DFT results

Mo$_{7}$Nb$_{9}$ (Pm$\bar{3}$m), Ta substituting for Nb (next to 8 Nb), 1 out of 18 by PBEsol => DOS within ~0.4 eV of E$_{F}$ 0.742 states/eV per atom
Ti$_{4}$Ba$_{3}$O$_{9}$ (R$\bar{3}$m) by optB88-vdW => DOS within ~0.4 eV of E$_{F}$ 0.469 states/eV per atom, spin polarization near the Fermi level 17.74 %, largest local magnetic moment (spin contribution) 0.589 μB
Rh$_{3}$Ir$_{4}$ (Fmmm) by BEEF-vdW => DOS within ~0.4 eV of E$_{F}$ 1.116 states/eV per atom
2H-NbSe$_{2}$, Sc substituting for Nb, 25% Sc-doped by HSE12s => DOS within ~0.4 eV of E$_{F}$ 0.656 states/eV per atom
Al$_{6}$Ru$_{5}$ (C2/m), neutral Ru vacancy (site 3 of 3), calculated in a cell of 33 atoms by PBEsol (remark: doubtful: it relaxed to a cell whose proportions differ from the given one's by over 8%) => DOS within ~0.4 eV of E$_{F}$ 0.663 states/eV per atom
Ir$_{4}$Sc$_{2}$Mg$_{2}$B (I4/mmm), C substituting for B, 1 out of 4 by SOGGA11 => DOS within ~0.4 eV of E$_{F}$ 0.293 states/eV per atom
Al$_{4}$Au$_{7}$PtHf$_{4}$ (Imm2), intermediate defect pair by r2SCAN => DOS within ~0.4 eV of E$_{F}$ 0.272 states/eV per atom
Bi$_{3}$Sr$_{2}$ (Pnna), neutral O interstitial, calculated in a cell of 40 atoms by r2SCAN => DOS within ~0.4 eV of E$_{F}$ 0.305 states/eV per atom
AlTi$_{4}$SiC$_{2}$ (P$\bar{6}$m2), Ta substituting for Ti (site 1 of 2), 1 out of 16 by HSE06 => DOS within ~0.4 eV of E$_{F}$ 0.299 states/eV per atom
CaTi2Ga4 (I4/mmm) by HSE03 => DOS within ~0.4 eV of E$_{F}$ 0.606 states/eV per atom
Ni$_{9}$Fe$_{2}$Mn (Cmmm) by LDA (VWN) => DOS within ~0.4 eV of E$_{F}$ 0.914 states/eV per atom, spin polarization near the Fermi level -29.53 %, largest local magnetic moment (spin contribution) 3.160 μB
Au$_{4}$Mg$_{4}$Ba$_{3}$ (Immm) by HSEsol => DOS within ~0.4 eV of E$_{F}$ 0.473 states/eV per atom
VWTa$_{2}$S$_{8}$ (P3m1) by N12 => DOS within ~0.4 eV of E$_{F}$ 0.465 states/eV per atom, spin polarization near the Fermi level -9.27 %, largest local magnetic moment (spin contribution) 0.791 μB
Rh$_{3}$MnHf$_{4}$ (P4/mmm), Pt substituting for Rh (next to 8 Hf and 6 Rh), 1 out of 12 by BEEF-vdW => DOS within ~0.4 eV of E$_{F}$ 0.723 states/eV per atom
Zn$_{5}$CuHf$_{6}$ (C2/m) by v2-sregTM => DOS within ~0.4 eV of E$_{F}$ 0.686 states/eV per atom
AlCu$_{3}$Te$_{4}$ (P$\bar{4}$3m) by LDA => DOS within ~0.4 eV of E$_{F}$ 0.509 states/eV per atom
Sc$_{2}$Ge$_{3}$Te$_{6}$ (Cm), Se substituting for Te (site 3 of 6), 1 out of 18 by r2SCAN+rVV10 => DOS within ~0.4 eV of E$_{F}$ 0.200 states/eV per atom
Cr$_{4}$LaSe$_{8}$ (R$\bar{3}$m), vanadium substituting for Cr (site 2 of 2), 1 out of 8 by PBEsol => DOS within ~0.4 eV of E$_{F}$ 0.353 states/eV per atom, spin polarization near the Fermi level 81.32 %, total spin magnetic moment of the cell 21.02 μB, largest local magnetic moment (spin contribution) 2.811 μB
BiPd$_{14}$Zr (P4/mmm), neutral Pd vacancy (site 5 of 5), calculated in a cell of 32 atoms by SOGGA => DOS within ~0.4 eV of E$_{F}$ 1.030 states/eV per atom
Al$_{3}$ZnNi$_{4}$ (P4/mmm), Cd substituting for Al (site 1 of 2), 1 out of 12 by r2SCAN+SOC => DOS within ~0.4 eV of E$_{F}$ 0.489 states/eV per atom
rock-salt AlP (Fm$\bar{3}$m) by PBEsol (remark: doubtful) => DOS within ~0.4 eV of E$_{F}$ 0.302 states/eV per atom
CrIrSc$_{2}$O$_{8}$ (Cmmm), neutral Cr-on-Sc antisite defect, calculated in a cell of 24 atoms by LAK => DOS within ~0.4 eV of E$_{F}$ 0.311 states/eV per atom, spin polarization near the Fermi level 70.27 %, total spin magnetic moment of the cell 8.975 μB, largest local magnetic moment (spin contribution) 2.408 μB
MoW$_{2}$TaSi$_{8}$ (C2/m) by r2SCAN+SOC => DOS within ~0.4 eV of E$_{F}$ 0.196 states/eV per atom
SnHf$_{2}$Sb$_{3}$ (P$\bar{4}$m2), neutral Sn vacancy, calculated in a cell of 24 atoms by r2SCAN-L => DOS within ~0.4 eV of E$_{F}$ 0.367 states/eV per atom